Simulation summary

We ran PBEsol ΔSCF on r2SCAN+rVV10 geometries on a C atom (bonded to 2 H and 2 C; one of 2 alike) of intact adsorbed BuSH on fluorinated monoclinic HfO2(-111), with 18.3 F per nm² (coverage 0.76 per nm²) (remark: not checked against measurements; the surface is metastable, as it has a lower form; a bond of the surface opens) and found that its core-level C 1s binding-energy shift (relative to C bonded to 2 H and 2 C in gaseous BuSH, the lower in binding energy of 2 such) is -0.06 eV. When a pair made of C at a substitutional site and Te at a substitutional site (CSi–TeSi) in Si (charge +1, spin 1/2, about C3v symmetry, nucleus: C with 3 Si at 1.92 Å, part of the defect and with the most spin) is calculated with r2SCAN on HSE06 geometries (remark: sensitive to the k-mesh; rough, as it's sensitive to the k-mesh; in a test radical the isotropic part was over 25% off the all-electron value), the ¹³C Fermi contact term a is 132 MHz and the b(¹³C) (where A∥ = a + 2b) is 53.9 MHz. We ran harmonic transition-state theory on RPBE//rev-vdW-DF2 on the reaction Zr(CH3)Cp2Cl* + H* → ZrCp2Cl* + CH4* on Al-terminated D023-ZrAl3(110) (remark: a lower minimum lies just before the saddle) and found that its lg(k$_{f}$/s⁻¹) at 200 °C, site-normalised, unit coverages is 2.1, its lg(k$_{f}$/s⁻¹) at 300 °C, site-normalised, unit coverages is 3.8 and its lg(k$_{f}$/s⁻¹) at 400 °C, site-normalised, unit coverages is 5.1. We ran RPBE on r2SCAN geometries on a vanadium substitutional on Si in NbSi$_{2}$ [P6$_{2}$22, #180] (element-rich limits at μ$_{i}$ = μ$_{i}$(pure element) or where a vacancy formation energy reaches zero, other compounds neglected) (remark: not checked against measurements) and found that its dissolution energy of V from bulk V (Nb-rich) is 0.68 eV and its dissolution energy of V from bulk V (Si-rich) is 1.47 eV. When an O atom (neighbours Ga at 1.80 Å (which has 4 O), Ga at 1.87 Å (4 O), Ga at 2.13 Å (6 O)) in amorphous Ga$_{2}$O$_{3}$ (undefected host, quenched structure no. 8, broadening width 1 eV, energies corrected to reproduce the experimental peak in ZnO) is calculated with r2SCAN with half a core hole (remark: not checked against measurements; a learned potential made the glass), the maximum cross-section σ$_{max}$ of the 1st of 2 O K-edge absorption peaks is 0.87 Mb and the σ$_{peak}$ (O K-edge, 2nd of 2 peaks) is 1.23 Mb. When Mg on In's site next to interstitial F in bixbyite In2O3 [Ia-3] (charge -1, spin 1/2, on the In site with 6 O at a mean 2.18 Å, about C1 symmetry, nucleus: In with 5 O at 2.12 to 2.20 Å and 1 F at 2.13 Å, 3.11 Å from the atom with the most spin) is calculated with PBEsol on HSE06 geometries (remark: a lower, rearranged state exists; the isotropic part lacks core polarization), the indium-115 isotropic HFC constant is -8.23 MHz and the b(¹¹⁵In) (A∥ = a + 2b) is -0.25 MHz. We ran r2SCAN meta-GGA on GaSb [F-43m, #216] (uniaxial tension along [100] superimposed on a constant hydrostatic tensile stress of 2 GPa, other stress components relaxed, stress and strain relative to the hydrostatic state) and found that its transverse strain perpendicular to the loading direction and to [010] at 1% tensile strain is -0.2 %, its transverse strain perpendicular to the loading direction and to [010] at 2.5% tensile strain is -0.6 %, its transverse strain perpendicular to the loading direction and to [010] at 5% tensile strain is -1.2 %, its transverse strain perpendicular to the loading direction and to [010] at 7.5% tensile strain is -1.6 %, its transverse strain perpendicular to the loading direction and to [010] at 10% tensile strain is -2.0 % and its transverse strain perpendicular to the loading direction and to [010] at 12.5% tensile strain is -2.3 %. We ran optB88-vdW//rev-vdW-DF2 on formation of cyclo[CCH$_{2}$CH$_{2}$CCHCH$_{2}$CHCH]* and H* from cyclo[CCH$_{2}$CH$_{2}$CHCHCHCH$_{2}$CH]* on the Ir(100) facet (remark: not checked against measurements) and found that its ΔE of reaction with adsorbates at infinite separation is -0.13 eV. When an interstitial Ag atom ($\mathrm{Ag_{i}}$) in Al$_{2}$SbAs [P-4m2, #115] (ordered alloy) is calculated with DD-RSH-CAM + a hydrogenic model with r2SCAN's band mass (remark: a lower state may be missing; spin-orbit coupling matters here, and is left out; less sure for a partly filled d or f shell; this method missed its lab check), the (+1/0) donor level above the valence band is 1.40 eV and the (+1/0) donor level below the conduction band is 0.02 eV. When a Ru atom (in C14H18Ru; bonded to H and 6 C, and to 3 Ru of the surface) of reacted Ru(EtCp)2 (rearranged) on clean Ru(0001) surface (θ = 0.99 nm⁻²) is calculated with r2SCAN+rVV10 (remark: other products may be lower), the ruthenium–hydrogen bond length is 1.73 Å, the min. Ru-C bond distance is 2.04 Å, the longest Ru–C bond length is 2.28 Å, the shortest bond length Ru-Ru (to the surface) is 2.58 Å, the longest bond length Ru-Ru (to the surface) is 2.86 Å and the perpendicular height above the outermost heavy atom of the adsorbate-free substrate is 2.2 Å. We ran optB88-vdW//rev-vdW-DF2 on the reaction SiI$_{3}$N(C(CH$_{3}$)(NCH$_{3}$))(CH$_{3}$)* ⟶ SiI$_{2}$N(C(CH$_{3}$)(NCH$_{3}$))(CH$_{3}$)* + I* on a NiSi(010) slab terminated by Ni and Si (cell axes ordered b < a < c) (remark: the same calculation in rev-vdW-DF2 missed its lab check; a lower, chelated state may have been missed) and found that its forward activation barrier from the adsorbed reactant is 0.22 eV. When the N adatom on the (110) surface of W [Im-3m, #229] (surface: vicinal (5 4 -1) (no reconstruction), step-edge direction: [1-11], terrace width: 11.6 Å, coverage: 1 N per 8.2 Å of step, adsorption site: step, coordination: 2 W (step edge) + 1 W (terrace)) is calculated with RPBE on rescaled PBEsol geometries (remark: not checked against measurements), the relative energy ΔE with respect to the most favorable terrace site is 0.05 eV. When the gas-phase dissociative ionization e⁻ + GeMe(NMe2) → GeMe + NMe2⁺ (rearranged) + 2 e⁻ is calculated with r2SCAN-D4//ωB97X-D3(BJ) (remark: not checked against measurements), the reaction threshold energy from thermochemistry at 0 K is 9.12 eV. When a pair made of a Ge substitutional on Y and a Ge substitutional on Y (GeY–GeY) in C-type Y$_{2}$O$_{3}$ (0 charge state, on two yttrium sites, one coordinated by 6 O at 2.25 to 2.33 Å and the other by 6 O at 2.28 Å) is calculated with r2SCAN meta-GGA, the mean Bader charge on 2 O atoms at 1.6 Å from the defect centre is -1.38 e, the QTAIM charge of a single O atom 2.5 Å away from the defect centre is -1.41 e, the QTAIM charge of a single O atom 2.7 Å away from the defect centre is -1.39 e, the QTAIM charge of a single Y atom 2.8 Å away from the defect centre is 2.20 e, the QTAIM charge of a single O atom 3.0 Å away from the defect centre is -1.43 e and the QTAIM charge of a single O atom 3.2 Å away from the defect centre is -1.43 e. When a N substitutional on O (NO) in HfZrO$_{4}$ [Pc, #7] (O position, neighbour shell 1 Hf + 2 Zr averaging 2.11 Å, spin moment 0 μB at q = +3, 1 μB at q = +2, metastable at q = +2) is calculated with HISS + one-dimensional multiphonon theory with HSE06 coupling (remark: it has rearranged away from the named sites; a lower electronic state was found; the carrier changes its orbital on the way; one vibration describes it poorly; from an extrapolated curve; near or past the s-wave limit, so it only shows fast capture; such values missed their lab check badly, and real capture can be far faster), the electron capture cross section by direct multiphonon emission at 300 K for the defect in charge state +3 is 1.3e-12 cm². When the reaction La-O + H2 → La-H + H-O of one molecule with one La-O bond in amorphous La2O3 (at one 2.86 Å bond picked as typical, with the attacked La bonded to 8 O, and the leaving O to 4 La at angles of 92°, 93° and 159° to the bond) is calculated with r2SCAN+rVV10 (remark: a learned potential made the glass), the calculated HOMO–LUMO gap at Γ of the initial molecule-free cell is 3.56 eV.